DFT results

| crystal | space group | method | net magnetization [Bohr magnetons per atom] |
|---|---|---|---|
| Zn2Cr2Ta2O9 | C2 | r²SCAN | 0.53 |